Simulation summary

Na₂Ca₂N in R3̄m, no. 166 | r2SCAN+rVV10 | polarization contrast in reflectance at 1064 nm: 26 points